Computed values

We ran r²SCAN+rVV10 on a shorted capacitor of tetragonal (P4mm) PbZr0.5Ti0.5O3 (001) between Ni(001) electrodes (17 cation planes thick, ending in (Zr,Ti)O2, ordered alloy, fcc Ni strained to fit the film, abrupt single-domain model, at the interface that the polarization points toward) (remark: not checked against measurements) and found that its number of contacts per unit area between film O and electrode Ni atoms is 12.6 per nm², its minimum d(O–Ni) across the interface (film O, electrode Ni) is 2.05 Å, its average O(film)–Ni(electrode) contact distance is 2.05 Å, its number of contacts per unit area between film Zr and electrode Ni atoms is 15.7 per nm², its minimum d(Zr–Ni) across the interface (film Zr, electrode Ni) is 2.33 Å and its average Zr(film)–Ni(electrode) contact distance is 2.86 Å.